Calculated properties

| Crystal | Space group | Theory | Result |
|---|---|---|---|
| rhombohedral Pd$_4$Cu$_3$ | R3, #146 | EAM (force field) | elastic constant C44 35.57 GPa; Poisson's ratio (Hill average) 0.381; longitudinal speed of sound in a polycrystal 4.500 km/s; transverse speed of sound in a polycrystal 1.972 km/s; elastic Debye temperature 277.2 K |
| tetragonal ZnIn$_2$SnN$_4$ | I-4, #82 | PBEsol | elastic constant C44 88.07 GPa; Poisson's ratio (Hill average) 0.318; longitudinal speed of sound in a polycrystal 5.699 km/s; transverse speed of sound in a polycrystal 2.945 km/s; elastic Debye temperature 403.3 K |
| rhombohedral Cu$_3$NbSeTe$_3$ | R3m, #160 | PET-OMAD-S (machine-learned potential) | elastic constant C44 19.60 GPa; Poisson's ratio (Hill average) 0.260; longitudinal speed of sound in a polycrystal 3.130 km/s; transverse speed of sound in a polycrystal 1.782 km/s; elastic Debye temperature 203.1 K |
| LiGeNO | R3m | PET-OMat-S (machine-learned potential) | elastic constant C44 41.58 GPa; Poisson's ratio (Hill average) 0.218; longitudinal speed of sound in a polycrystal 6.710 km/s; transverse speed of sound in a polycrystal 4.028 km/s; elastic Debye temperature 596.1 K |
| tetragonal Rb$_4$OCl$_2$ | I4/mmm, #139 | SevenNet-l3i5 (machine-learned potential) | elastic constant C44 5.16 GPa; Poisson's ratio (Hill average) 0.304; longitudinal speed of sound in a polycrystal 2.964 km/s; transverse speed of sound in a polycrystal 1.573 km/s; elastic Debye temperature 159.0 K |
| tetragonal CaZr$_2$Co$_2$ | I4/mmm, #139 | PET-OMat-S (machine-learned potential) | elastic constant C44 27.81 GPa; Poisson's ratio (Hill average) 0.340; longitudinal speed of sound in a polycrystal 4.742 km/s; transverse speed of sound in a polycrystal 2.334 km/s; elastic Debye temperature 286.7 K |
| LaPtAs | P-6m2 | MACE-MPA-0 (machine-learned potential) | elastic constant C44 33.17 GPa; Poisson's ratio (Hill average) 0.322; longitudinal speed of sound in a polycrystal 3.897 km/s; transverse speed of sound in a polycrystal 1.998 km/s; elastic Debye temperature 234.7 K |
| rhombohedral CaGa$_2$As$_2$ | R-3m, #166 | PBEsol | elastic constant C44 40.13 GPa; Poisson's ratio (Hill average) 0.228; longitudinal speed of sound in a polycrystal 4.831 km/s; transverse speed of sound in a polycrystal 2.867 km/s; elastic Debye temperature 334.2 K |
| Ti3Ir2NiSi3 | P-62m | MACE-MPA-0 (machine-learned potential) | elastic constant C44 82.64 GPa; Poisson's ratio (Hill average) 0.317; longitudinal speed of sound in a polycrystal 5.539 km/s; transverse speed of sound in a polycrystal 2.868 km/s; elastic Debye temperature 396.7 K |
| rhombohedral MgTi$_2$C | R3m, #160 | MACE-MPA-0 (machine-learned potential) | elastic constant C44 34.15 GPa; Poisson's ratio (Hill average) 0.321 |
| RuPdSi | F-43m | r2SCAN | elastic constant C44 42.35 GPa; Poisson's ratio (Hill average) 0.353; longitudinal speed of sound in a polycrystal 5.854 km/s; transverse speed of sound in a polycrystal 2.786 km/s; elastic Debye temperature 379.7 K |
| rhombohedral ZnCN$_2$ | R-3m, #166 | PET-OMat-S (machine-learned potential) | elastic constant C44 13.29 GPa; highest zone-centre vibration of the computed cell 2055 cm⁻¹; Poisson's ratio (Hill average) 0.357 |
| rhombohedral KTlPb$_2$Br$_6$ | R3, #146 | MACE-MPA-0 (machine-learned potential) | elastic constant C44 7.51 GPa; Poisson's ratio (Hill average) 0.366; longitudinal speed of sound in a polycrystal 2.317 km/s; transverse speed of sound in a polycrystal 1.066 km/s; elastic Debye temperature 104.3 K |
| MgScCo4 | F-43m | PBEsol | elastic constant C44 69.39 GPa; highest zone-centre vibration of the computed cell 346.2 cm⁻¹; largest spin moment on one atom 1.263 μB; Poisson's ratio (Hill average) 0.330; longitudinal speed of sound in a polycrystal 5.745 km/s; transverse speed of sound in a polycrystal 2.893 km/s |
| hexagonal ordered NaAgSe$_{0.5}$Te$_{0.5}$ | P-6m2, #187 | PET-OMAD-S (machine-learned potential) | elastic constant C44 9.68 GPa; Poisson's ratio (Hill average) 0.324; longitudinal speed of sound in a polycrystal 3.078 km/s; transverse speed of sound in a polycrystal 1.572 km/s; elastic Debye temperature 183.1 K |
| tetragonal AgCuTl$_2$S$_4$ | I-4, #82 | PBEsol | elastic constant C44 27.14 GPa; Poisson's ratio (Hill average) 0.366; longitudinal speed of sound in a polycrystal 3.703 km/s; transverse speed of sound in a polycrystal 1.704 km/s; elastic Debye temperature 200.2 K |